Computed values

K2HgGeSe4 (space group I-42m), (100) surface, 15.9 Å film by vdW-DF3-opt1 => electron affinity (EA) 4.1 eV
monoclinic arsenic selenide (space group C2/m), isolated sheet, 2 monolayers by HSE06@PBE => electron affinity (EA) 4.2 eV
Cd1 Mg1 S2, slab cut parallel to the (010) plane, thickness of about 13 Å, with substitution of the outermost Mg by Sn by MS1 => electron affinity (EA) 3.2 eV
(001) monoclinic Ba1 Se3 Si1 surface (space group C2/m), 16.0 Å slab by vdW-DF3-opt1 => electron affinity (EA) 2.9 eV
(010) orthorhombic Se3 Ta1 Tl1 surface (space group Pnma), 7.2 Å slab by PBEsol => electron affinity (EA) 4.2 eV
CsCaSbBr6 (space group P312), (11-20) surface, 7.3 Å film by PBEsol => electron affinity (EA) 4.0 eV
monoclinic In1 S1 Sb3 Te5 (space group Cm), isolated sheet, 2 monolayers by r2SCAN+D4 (remark: doubtful) => electron affinity (EA) 4.7 eV
(100) orthorhombic O8 Si1 Ti2 Zr1 surface (space group Cmmm), 9.5 Å slab by HSE06 => electron affinity (EA) 4.8 eV
rhombohedral Bi1 Sc1 Te3 (space group R3m), isolated sheet, thickness 1 layer by HSE06+D3 (remark: doubtful) => electron affinity (EA) 4.6 eV
HfSn2GeO8 (space group Immm), (001) surface, 10.0 Å film by r2SCAN => electron affinity (EA) 5.7 eV
rhombohedral Ba1 C2 F2 O6 Pb2 (space group R3̄m), isolated sheet, thickness 1 layer by rVV10 => electron affinity (EA) 1.6 eV
Ga1 In3 Se2 Te2, isolated sheet by PBEsol (remark: doubtful) => electron affinity (EA) 4.4 eV
(010) monoclinic Bi1 Ga1 Se3 surface (space group P2₁/m), 15.6 Å slab by PBEsol+D3(BJ) (remark: doubtful: the cells may differ in a second way, such as a distortion that only some of them made, so their differences needn't come from the stated change) => electron affinity (EA) 4.3 eV
Pt2 S1 Se3, isolated sheet by r2SCAN => electron affinity (EA) 4.4 eV
(010) orthorhombic Hg1 S2 Zn1 surface (space group Pmc2₁), 20.7 Å slab by PBEsol => electron affinity (EA) 4.8 eV
monoclinic Sb1 Sc1 Se2 Te1 (space group Cm), isolated sheet, 2 monolayers by LDA (remark: doubtful) => electron affinity (EA) 4.8 eV
(112̄0) trigonal Ag1 S2 Y1 surface (space group P3m1), 10.0 Å slab by r2SCAN => electron affinity (EA) 2.8 eV
(100) tetragonal gallium(III) phosphide surface (space group P4₂/mnm), 13.3 Å slab by HSE12s => electron affinity (EA) 3.8 eV [lab value: GaP (F-43m): electron affinity 3.4 eV ((100) face, cleaned and annealed surface, UV photoemission)]
(100) orthorhombic Al3 As2 P1 surface (space group Cmc2₁), 11.9 Å slab by TASK => electron affinity (EA) 3.3 eV
(100) tetragonal CsAuBr₃ perovskite surface, 11.5 Å slab by PBEsol => electron affinity (EA) 5.4 eV
monoclinic Pt3 S1 Se2 Te3 (space group Cm), isolated sheet, thickness 1 layer by rVV10 (remark: doubtful) => electron affinity (EA) 5.0 eV
(112̄0) rhombohedral Hg1 S2 Te3 Zn4 surface (space group R3m), 4.1 Å slab by r2SCAN => electron affinity (EA) 3.2 eV
Li3YAs2 (space group P-3m1), (10-10) surface, 10.9 Å film by r2SCAN+SOC => electron affinity (EA) 3.5 eV
(101̄0) hexagonal Cl2 I1 Na1 surface (space group P6₃/mmc), 15.2 Å slab by HSE06 => electron affinity (EA) 4.3 eV